At the HISS level, a V_Ru⁰ center in tetragonal BaRuRhP2 (space group #119) (25-atom supercell) shows a density of states within about 0.4 eV of the Fermi level of 0.292 states/eV per atom.